DFT results

isolated system of one neutral chlorine atom and one neutral selenium atom, lowest electronic state found
functional: scalar-relativistic r2SCAN
E_HOMO at R = 1.8 Å: -5.11 eV
E_HOMO at R = 2 Å: -5.60 eV

polar orthorhombic (Pca21) HfO2 with Sc on 6.25% of the cation sites and compensating vacancies on 1.56% of the O sites, (111) film at +1% biaxial strain, one quasi-random Hf30Sc2O63 cell
functional: GGA-PBEsol
remark: not checked against measurements
a: 5.241 angstrom
b-axis length: 5.033 angstrom
c: 5.076 angstrom

TS1 structure on the aqueous-phase pathway for Si–N scission of Si(OH)3-NHBH2 (a molecular model of SiBN) by the OH⁻ anion, 3 further explicit waters, etchant at 1 mol/L, associative path; at this point: Si-O forms
functional: ωB97M-V/SMD//B3LYP-D4
WBI(Si–N_leaving): 0.63
IAO atomic charge at the Si centre: 1.85 e
IAO charge on the leaving N: -0.95 e
Wiberg bond order of the Si–O bond being formed: 0.24

gaseous SnFCl, name: chlorofluorotin
functional: ωB97X-D3(BJ)
zero-point energy: 0.070 eV

amorphous In-Ga-Zn oxide (In:Ga:Zn = 2:1:1), O atom (neighbours Zn at 2.05 Å (which has 4 O), In at 2.15 Å (6 O), In at 2.17 Å (6 O), In at 2.20 Å (3 O); 3.39 Å from the defect) at an O vacancy (charge 0; the missing O was bonded to 1 In and 2 Ga; nearest metals In at 1.5 Å, Ga at 1.7 Å, Ga at 2.8 Å, Zn at 3.2 Å and Zn at 3.3 Å)
functional: HSE06 on r2SCAN geometries
remark: such values missed their lab check; a learned potential made the glass
¹⁷O quadrupole coupling constant (C_Q): 2.83 MHz
quadrupolar asymmetry parameter η_Q: 0.68

Co/Si-terminated CoSi(100) with one Co atom 3.0 Å below the surface replaced by Mg
functional: RPBE on rescaled rev-vdW-DF2 geometries
remark: the same calculation in rev-vdW-DF2 missed its lab check on pure metals; the clean slab may be magnetic
Mg_Co defect formation energy (μ_Mg from solid Mg, μ_Co from ferromagnetic bulk Co): 1.85 eV

the aqueous cleavage of the Si-Cl bond of Si(OSiH3)(OH)2-Cl (a cluster model of SiO2 with leftover Cl) by water (helped by HF), 3 further explicit waters, etchant at 1 mol/L, associative path
functional: ωB97M-V/SMD//B3LYP-D4
remark: this method missed its lab check
Gibbs energy of activation at 25 °C taken as the largest increase from the reactants or any preceding minimum: 45.1 kJ mol⁻¹
log10 of the per-bond transition state theory rate in s⁻¹ at 25 °C in 1 M etchant: 4.9
base-10 logarithm of the second-order rate constant per bond in L/(mol·s) from the Eyring equation at 25 °C and infinite dilution: 4.9

a-In-Ga-Zn-O (In:Ga:Zn = 3:2:1) containing an O_i defect, at a site where it rests at charge 0 as a peroxide ion, with O bonded to Ga at 1.89 Å, Ga at 2.06 Å, and O bonded to Ga at 2.08 Å, In at 2.15 Å, In at 2.34 Å
functional: HSE06 (relaxed in HSE06)
remark: a learned potential made the glass; not checked against measurements, and a related check on crystals missed; the RPA puts such levels lower in energy; one site in one model
charge-state transition level (0/2-) under the CBM: 0.68 eV

amorphous multicomponent oxide with In, Ga and Zn cations in a mole ratio of 5:1:6, O atom (neighbours Ga at 1.92 Å (which has 4 O), Zn at 2.16 Å (4 O), In at 2.20 Å (5 O), In at 2.25 Å (5 O)), defect-free, quenched sample 2, 1 eV broadening, energy scale calibrated to ZnO's measured peak
functional: LAK with a full core hole on r2SCAN geometries
remark: not checked against measurements; a learned potential made the glass
O K-edge peak absorption cross section (single peak): 1.26 Mb

monolayer SnTe (SnS type), at -2% biaxial strain, relaxed from a polar start
functional: PBEsol with spin-orbit coupling
remark: not checked against measurements; it has no polar well
valence-band maximum (VBM) energy referenced to the upper vacuum level, at a fraction 0.80 of the path from Γ to Y: -3.689 eV
conduction band minimum relative to the vacuum above (at 0.80 of the way from Γ to X): -3.395 eV

SiH3I on Si-terminated RhSi(011) (MnP prototype, axes b < a < c)
functional: r2SCAN+rVV10//rev-vdW-DF2
remark: the same calculation in rev-vdW-DF2 missed its lab check; a pose with a barely broken bond is lower; some starts fell apart, so it may be short-lived
ΔE_ads (negative for stable adsorption): -0.96 eV
ΔE_f (vs. SiH4(g), HI(g), H2(g)): -1.66 eV

the reaction SiH3N(CH3)2* → N(CH3)2* + SiH3* on Si-terminated tetragonal MoSi2(112) precovered with 12.1 O per nm², 1.24 nm² cell
functional: optB88-vdW//rev-vdW-DF2
remark: the same calculation in rev-vdW-DF2 missed its lab check on clean surfaces' barriers; the layer has a lower arrangement that the search missed; the surface itself rearranges; may include a further rebuilding of the surface
ΔE_TS relative to the clean surface (gas-phase reference for both): 0.52 eV

MoBr2 adsorbed on Mo(110) precovered with 23.2 B per nm², 1.12 nm² cell
functional: RPBE//rev-vdW-DF2
remark: the same calculation in rev-vdW-DF2 missed its lab check on clean surfaces
ΔE_f (vs. Mo(s), HBr(g), H2(g)): -3.18 eV
change in adsorption energy relative to the clean surface (positive = weaker binding): -0.71 eV

Mn at the Σ11 (113)[1-10] symmetric tilt grain boundary in fcc Ir, substituting for Ir, 8.16 solute atoms per nm²
functional: LDA
magnetic moment of the Mn impurity: 2.28 Bohr magnetons

the gas-phase dissociative ionization e⁻ + B(vinyl)3 → B(vinyl)2⁺ + C2H3 + 2 e⁻
functional: B2GP-PLYP-D3(BJ)//ωB97X-D3(BJ)
remark: not checked against measurements
thermochemical threshold at 0 K: 10.78 eV

one H2O molecule on free-standing graphene with a divacancy whose 4 rim atoms are replaced by O
functional: HSE06-D3(BJ) on r2SCAN+rVV10 geometries
remark: r2SCAN+rVV10 missed its lab check on the few such cases measured
physisorption energy E_phys (negative if exothermic): -0.212 eV

Cl⁻ + HfO⁺ ion-pair channel of gas-phase HfOCl under electron impact
functional: PBE0-D3(BJ)//ωB97X-D3(BJ)
remark: not checked against measurements
thermochemical threshold at 0 K: 8.63 eV

formation of the CoBr(CO)2⁻ product ion from gas-phase CoBr(CO)3⁻ by CO loss
functional: ωB97M-V//ωB97X-D3(BJ)
remark: not checked against measurements; spin-contaminated
dissociation energy at 0 K: 1.03 eV

alpha-quartz SiO2 [P3221], C on O's site next to interstitial H, charge +1, atom: O with 2 Si at 1.61 to 1.64 Å, 2.6 Å from the defect
functional: PBEsol ΔSCF on r2SCAN geometries
remark: such values missed their lab check; less sure, as charge may have moved towards the hole
O 1s core-level shift relative to the perfect crystal: 0.89 eV

amorphous multicomponent oxide with In, Ga and Zn cations in a mole ratio of 1:2:1, O atom (bonded to 2 Ga and 1 Zn at 1.85 to 2.03 Å), defect-free, quenched sample 4
functional: r2SCAN with semicore states
remark: such values missed their lab check; a learned potential made the glass
¹⁷O quadrupole coupling constant (C_Q): 5.62 MHz

HfF4(100) surface with one added formula unit of HfF4, reaction Hf* + 4 F* + 4 CH4(g) → Hf(CH3)4(g) + 4 HF(g) at the added Hf atom (originally bonded to 6 F), 1.52 nm² cell
functional: RPBE//r2SCAN+rVV10
remark: r2SCAN+rVV10 missed its lab check on which materials etch
overall reaction energy per atom removed: 9.44 eV

gas-phase bond fission of BH3(AsH3) yielding BH2(AsH3) + H
functional: PBE0-D3(BJ)//ωB97X-D3(BJ)
remark: not checked against measurements
bond dissociation energy (BDE) at 0 K: 3.89 eV

amorphous In-Ga-Zn oxide (In:Ga:Zn = 5:1:3), In atom (bonded to 6 O; 3.81 Å from the defect) at interstitial H (charge -1; as H on metal; nearest metals In at 2.0 Å, In at 2.0 Å, Zn at 2.4 Å, Zn at 2.8 Å and In at 3.6 Å)
functional: r²SCAN
remark: such values missed their lab check, which had only other elements; a learned potential made the glass; usually not the lowest form at this charge
nuclear quadrupole interaction constant C_Q(¹¹⁵In): -133 MHz
quadrupolar asymmetry parameter η_Q: 0.56

clean amorphous InGaZnO4 surface, surface Ga atom (bonded to 3 O, and to Cl of the adsorbate; 1.2 Å below the adsorbate-free surface's top heavy atom) beside intact adsorbed TaCl5, coverage 0.86 per nm²
functional: HSE06 ΔSCF on r2SCAN+rVV10 geometries
remark: its lab check passed, but had no case like this; one small patch, and a learned potential made the glass; partly dissociated, with a bond stretched by over 18%; its calibration, in a metal, may not carry over; a bond of the surface opens
Ga 2p3/2 core-level binding energy (CLBE, from the surface's pre-adsorption vacuum level, aligned to one measured peak): 1124.12 eV